Pd4AuSn (space group C2) was studied in PBEsol, where its average volume per atom equals 15.7 Å³ per atom.
Within OFR2, gamma-SrRh2As2 (uniaxially strained by +1.2% along [001]) is found to have an average volume per atom of 19.6 Å³ per atom.
Within BEEF-vdW, Lu2ScS4 (space group Cm) (remark: doubtful: it includes the strain energy of another functional's geometry) is found to have an alloy formation enthalpy from the C2/m parent compounds Sc3S4 and Lu3S4 of 0.158 meV/atom.
Within MACE-MPA-0 (machine-learned potential), Sr2Pd2Ag (space group Immm) ([010], [100] shear strain component = +0.75%) is found to have an E_strain of 0.129 meV/atom and a shearing stress of 0.218 GPa.
Within PBEsol, MnPd2O6 (space group P-31m) is found to have a harmonic average of the effective mass of holes over crystal directions of 3.235 mₑ and a largest single-site spin moment (m_max) of 2.880 Bohr magnetons.
TaPt2Al (space group P4/mmm) was studied in vdW-DF3-opt1, where its bulk modulus K equals 229 GPa.
Within PBEsol, Mo3Nb3Pt2 (space group R32) is found to have a computed bandgap of 0.00 eV.
Be3CdS2Se2 (space group R3m) (at the lattice parameters of Be3ZnS2Se2) was studied in HSE06, where its computed bandgap equals 1.94 eV.
Na3La3S3Te2Se (space group Cm) was studied in HISS, where its computed smallest direct gap equals 3.208 eV, its harmonic average of the effective mass of holes over crystal directions equals 0.745 mₑ, its G_VRH equals 19.65 GPa, its Young's modulus E in the Hill approximation equals 49.75 GPa, its Voigt-Reuss-Hill Poisson ratio ν_VRH equals 0.266 and its longitudinal sound velocity vl (polycrystalline) equals 3.755 km/s.
Within PET-MAD-S 1.6 (machine-learned potential), Hf3TiCN3 (space group Immm) is found to have a bulk modulus K of 237 GPa.
Within HSE06, Zn5CdTe5Se (space group Cm) is found to have a highest Γ-point phonon frequency of the simulation cell of 191.9 cm⁻¹ and an alloy formation enthalpy from the Cm parent compounds Cd6Te5Se and Zn6Te5Se of 10.77 meV/atom.
Within r2SCAN, Cs2POF5 (space group I4mm) (remark: without LO-TO splitting) is found to have a highest-frequency Γ mode without LO–TO splitting of 1055 cm⁻¹.
Within HSE06, Al4PAs2Sb (space group R3m) (external pressure of 6 GPa) is found to have a computed smallest direct gap of 1.568 eV.
Cu10SnGe (space group C2/m) was studied in HSE06, where its density of electronic states g(E) within roughly 0.4 eV on either side of the Fermi level equals 0.220 states/eV per atom and its alloy formation enthalpy from the Cmmm parent compounds Cu5Ge and Cu5Sn equals 4.424 meV/atom.
Measurements on SnS2 (P-3m1) find a band gap of 2.1 eV (n-type). Within WC, SnS2 (space group Fd-3m) is found to have a computed bandgap of 1.20 eV.
Within MACE-MPA-0 (machine-learned potential), AgCuMgSnTe4 (space group I-4) is found to have an average volume per atom of 32.6 Å³ per atom.
Within LDA, Ti2Ag (space group I4/mmm) (uniaxially strained by -1.5% along [001]) is found to have a computed bandgap of 0.00 eV.
Within PBEsol, Hg3ZnSe4 (space group I-42m) is found to have a G_VRH of 17.14 GPa, a Young's modulus E in the Hill approximation of 46.53 GPa, a C11 of 67.46 GPa, a C12 of 48.21 GPa, a C13 of 48.17 GPa and a C33 of 67.18 GPa.
BiCuHfS4 (space group Imma) was studied in PBEsol (remark: doubtful: the gap is so narrow that the bands may be inverted), where its me* equals 0.30 mₑ.
MgZnSSe (space group P63mc) (at 1 GPa) was studied in MVS, where its computed bandgap equals 3.47 eV.
AuAgCu (space group I4mm) was studied in r2SCAN, where its product of resistivity and electron mean free path in the ab plane equals 8.240 10⁻¹⁶ Ω m² and its ρλ product along [001] equals 9.764 10⁻¹⁶ Ω m².
Within WC, Cs2K2ZnP2 (space group R-3m) (ε_biax = -0.75% in the (11-20) plane) is found to have an average volume per atom of 36.9 Å³ per atom.
Within PBEsol, CdZn3Te4 (space group P-4m2) (remark: doubtful) is found to have an orientationally averaged electronic relative permittivity εr,∞ of 9.104 and a long-wavelength index of refraction (isotropic average) of 3.017.
ScRu2P2 (space group I4/mmm) was studied in PBEsol, where its computed bandgap equals 0.00 eV.
Within r2SCAN, K2Sn2TeSe5 (space group P1) (remark: doubtful) is found to have a me* of 0.72 mₑ.
Within PET-OMat-S (machine-learned potential), Au2SnIn (space group Fm-3m) is found to have a ΔHf of -0.09 eV/atom.
CoGaS (space group Pmn21) (at the lattice parameters of IrGaS) was studied in r2SCAN (remark: without LO-TO splitting), where its highest-frequency Γ mode without LO–TO splitting equals 360 cm⁻¹.
Within r2SCAN, Ta10VCr (space group C2/m) is found to have a density of electronic states g(E) within roughly 0.4 eV on either side of the Fermi level of 1.228 states/eV per atom.
Within r2SCAN, MoAs (space group P4/nmm) is found to have a density of electronic states g(E) within roughly 0.2 eV on either side of the Fermi level of 0.511 states/eV per atom, an average Fermi velocity of 5.549 10⁵ m/s, an orientationally averaged unscreened plasma frequency of 5.805 eV, an intraband plasma frequency ωp (E ∥ ab) of 6.151 eV, a c-axis Drude plasma frequency of 5.041 eV and a ⟨ρλ⟩ (orientational average) of 9.652 10⁻¹⁶ Ω m².
Within PBEsol, TlScCl2F4 (space group C2/m) is found to have a computed smallest direct gap of 1.987 eV.
Within HSE06, NaLiCa2SbP (space group Pm) is found to have a ΔHf of -0.92 eV/atom.
Within r2SCAN, Sr6ZrO8 (space group Fm-3m) (external pressure of 2 GPa) is found to have a minimum optical phonon frequency ω_min at the Γ point (imaginary modes negative) of 72.81 cm⁻¹, a Tr(κL)/3 at 300 K of 6.109 W/m·K and an average lattice thermal conductivity of the isotopically pure crystal at 300 K of 6.129 W/m·K.